Ba5PuN4H2 (Amm2) | r2SCAN shifted to the HSE06 gap | refractive index at 589 nm for light polarized along a: 2.89 | refractive index along the b axis at 589 nm: 2.65 | c-axis refractive index at 589 nm: 2.76
monoclinic As2 Cu1 O8 Pb2 (C2/m) | r2SCAN shifted to the HSE06 gap | c-axis refractive index at 589 nm: 1.87 | n(589 nm) for E ⊥ bc: 1.91 | refractive index along the b axis at 589 nm: 1.94
Li2AgBiBr6 (C2) | r2SCAN+rVV10 shifted to the HSE06 gap | refractive index (589 nm, 23° from c): 2.20 | index of refraction at 589 nm along a principal axis tilted 42° from a: 2.30 | refractive index along the b axis at 589 nm: 2.32
triclinic C18H20CuN4O6 (P-1) | r2SCAN+rVV10 shifted to the HSE06 gap | index of refraction at 589 nm along a principal axis tilted 31° from b: 1.56 | refractive index (589 nm, 32° from c): 1.76 | index of refraction at 589 nm along a principal axis tilted 45° from a: 2.00